{"compound": "ZrNiGe", "space_group": "P63mc", "system": "(10-10) surface, 14.1 Å film", "method": "DFT-PBEsol", "workfunction [eV]": 4.8}
{"compound": "Rh2CoAl4", "space_group": "P4/mmm", "system": "neutral Ar interstitial, 28-atom cell, from the pure elements", "method": "DFT-HSE06", "remark": "doubtful: it includes the strain energy of another functional's geometry", "defect formation enthalpy ΔH_f [eV]": 5.3}
{"compound": "orthorhombic TaNb11(001) surface", "space_group": "No. 71", "system": "d_slab = 9.8 Å", "method": "DFT-r2SCAN", "mean distance to the closest neighbouring atom [Å]": 2.777, "film thickness measured between the outermost atomic centers [Å]": 7.937, "shortest nearest-neighbor distance [Å]": 2.744}
{"compound": "hexagonal Hf3PdNi2Al3", "space_group": "No. 189", "system": "Co-on-Ni substitution, 25% Co doping", "method": "HSEsol", "mean density of states in a window of roughly ±0.4 eV centred on E_F [states/eV per atom]": 0.296}
{"compound": "Hf4Ti2CN5", "space_group": "P1", "system": "neutral Hf vacancy (site 2 of 4), 24-atom cell, from the pure elements", "method": "DFT-r2SCAN", "defect formation enthalpy ΔH_f [eV]": 3.0}
{"compound": "PdAu2Cu4Sn5", "space_group": "P3m1", "method": "DFT-HSE06", "mean density of states in a window of roughly ±0.4 eV centred on E_F [states/eV per atom]": 0.340}
{"compound": "rhombohedral Sc4Ir2Si(11-20) surface", "space_group": "No. 166", "system": "d_slab = 11.3 Å", "method": "DFT-r2SCAN", "mean distance to the closest neighbouring atom [Å]": 2.687, "film thickness measured between the outermost atomic centers [Å]": 9.155, "shortest nearest-neighbor distance [Å]": 2.543}
{"compound": "Nb3Au2", "space_group": "I4/mmm", "system": "V substituting for Nb (next to 2 Au and 12 Nb), 1 in 15", "method": "DFT-r2SCAN", "mean density of states in a window of roughly ±0.4 eV centred on E_F [states/eV per atom]": 0.637}
{"compound": "V2WSi2", "space_group": "P4/mbm", "system": "(100) surface, 19.3 Å film", "method": "DFT-r2SCAN", "workfunction [eV]": 4.7}
{"compound": "hexagonal ZrFeSb", "space_group": "No. 186", "method": "DFT (LDA)", "remark": "doubtful: it includes the strain energy of another functional's geometry", "formation energy from the elements [eV atom⁻¹]": -0.5}
{"compound": "trigonal Au3Bi5Sb", "space_group": "No. 157", "system": "neutral vacancy on the Bi sublattice (3-fold site), 27-atom supercell, referenced to the pure elements", "method": "DFT-PBEsol", "defect formation enthalpy ΔH_f [eV]": 0.5}
{"compound": "tetragonal CoPt4Ni4", "space_group": "No. 139", "method": "HISS", "mean density of states in a window of roughly ±0.2 eV centred on E_F [states/eV per atom]": 0.386, "DOS spin polarization near E_F [%]": -34.78, "maximum spin magnetic moment on a single atom [μB]": 2.416}
{"compound": "rhombohedral TaNb2Co9(0001) surface", "space_group": "No. 166", "system": "d_slab = 6.2 Å", "method": "SOGGA", "calculated band gap E_g [eV]": 0.0}
{"compound": "Ga6AlN7", "space_group": "Cm", "system": "neutral Ga vacancy (site 3 of 6), 28-atom cell", "method": "v2-sregTM", "total magnetization of the cell [μB]": 2.976, "maximum spin magnetic moment on a single atom [μB]": 0.471}
{"compound": "tetragonal Ca2Cu3ZnGa4", "space_group": "No. 115", "system": "neutral Ga antisite on the Cu site (5-fold site), 30-atom simulation cell", "method": "r²SCAN+D3(BJ)-ATM+SOC", "mean density of states in a window of roughly ±0.4 eV centred on E_F [states/eV per atom]": 0.369}
{"compound": "LiInSi2O6", "space_group": "C2/c", "system": "(001) surface, 10.1 Å film", "method": "vdW-DF", "electron affinity [eV]": 4.4}
{"compound": "monoclinic La3Pd4", "space_group": "No. 11", "system": "neutral vacancy on the La sublattice (7-fold site), 28-atom simulation cell", "method": "DFT-r2SCAN", "average nearest-neighbor outward relaxation at the defect site [Å]": -0.218, "maximum host-atom displacement [Å]": 0.706}
{"compound": "LaMnRuP2", "space_group": "I-4m2", "system": "neutral P interstitial, 25-atom cell, from the pure elements", "method": "SevenNet-l3i5 (machine-learned potential)", "defect formation enthalpy ΔH_f [eV]": 1.2}
{"compound": "orthorhombic FeNi5", "space_group": "No. 38", "method": "DFT-r2SCAN", "mean density of states in a window of roughly ±0.4 eV centred on E_F [states/eV per atom]": 0.998, "DOS spin polarization near E_F [%]": -70.35, "maximum spin magnetic moment on a single atom [μB]": 3.042}
{"compound": "triclinic Y4Ni2SnGe4", "space_group": "No. 2", "system": "Ga-on-Ge substitution (8-fold site), site fraction 1/12", "method": "DFT-r2SCAN", "cell parameter a [Å]": 4.254, "unit-cell parameter b [Å]": 7.017, "unit-cell parameter c [Å]": 8.021, "avg. dopant–NN distance (2 neighbors) [Å]": 2.424, "lattice volume change on a per-atom basis [%]": -0.072}
{"compound": "YNiCuSi2", "space_group": "I-4m2", "system": "(100) surface, 5.9 Å film", "method": "DFT-PBEsol", "mean density of states in a window of roughly ±0.2 eV centred on E_F [states/eV per atom]": 0.676}
{"compound": "tetragonal Sr2Cu4GeP3", "space_group": "No. 115", "system": "neutral vacancy on the P sublattice (5-fold site), 40-atom simulation cell", "method": "DFT-PBEsol", "mean density of states in a window of roughly ±0.4 eV centred on E_F [states/eV per atom]": 0.286}
{"compound": "Na2MnSnSe4", "space_group": "I-4", "method": "SCAN+rVV10", "maximum spin magnetic moment on a single atom [μB]": 4.362}
{"compound": "TaB2", "space_group": "I41/amd", "system": "(100) surface, 7.9 Å film", "method": "DFT-r2SCAN", "mean density of states in a window of roughly ±0.2 eV centred on E_F [states/eV per atom]": 0.244}